Simulation summary

According to r2SCAN, VAu₄ (I4/m, #87) has a calculated density of 16.38 g cm⁻³, a ΔE vs. competing phases of 17 meV atom⁻¹, a cohesive energy of 3.76 eV/atom and a D(E_F) of 0.37 per eV per atom.
Experiment gives CaO (rocksalt, Fm-3m) a band gap of 6.9 eV. According to r2SCAN, CsCl-type quicklime has a theoretical band-gap energy of 3.3 eV.
According to Boltzmann equation in the hybrid HSE06+D3, with Te's mass set to 32, thorium oxytelluride (P4/nmm, #129) (temperature: 300, grain: 20, mass of: Te, mass: 32.0) (remark: relaxed again to a c axis 17% shorter than its try's) has a relative coherence contribution to the lattice thermal conductivity at room temperature (BTE, HSE06, mass of one element modified) of 1.13 %, a proportion of heat-carrying phonon scattering due to 4-phonon interactions at room temperature (Peierls-Boltzmann equation, HSE06 hybrid functional, one element assigned a different mass) of 3.3 %, a Λ_50% of κ_L accumulation (300 K, BTE, HSE06, one element's mass changed) of 77.2 nm, an a-axis phonon thermal conductivity κ_ph at room temperature from HSE06 Boltzmann transport with one element's mass artificially changed of 10.49 W/m-K, a κ_ph,b (300 K, HSE06 BTE, modified mass for one atomic species) of 10.49 W/m-K and a c-axis κ_L at room temperature (HSE06, phonon BTE, one element's mass modified) of 4.81 W/m-K.
According to r2SCAN+rVV10, Mn₄H₇ (P2₁/m, #11) has a calculated density of 4.25 g cm⁻³, a ΔE vs. competing phases of -16 meV atom⁻¹ and a cohesive energy of 2.83 eV/atom.
According to r2SCAN+rVV10, from the optical spectrum, Bi₂InS₄ (R3̄m, #166) has a Drude plasma frequency of 2.33 eV.
According to r2SCAN, ScZrAs₂ (R3̄m, #166) has a rigidity modulus of 66 GPa and a Young's modulus of elasticity of 165 GPa.
According to r2SCAN+rVV10, Cd₃BeS₄ (Pmn2₁, #31) has a bulk modulus of 70 GPa.
At the r2SCAN level, ZrNb₂C₂ (R3̄m, #166) shows a calculated density of 7.29 g cm⁻³, a ΔE vs. competing phases of 3 meV atom⁻¹, a cohesive energy of 7.50 eV/atom and a D(E_F) of 0.23 per eV per atom.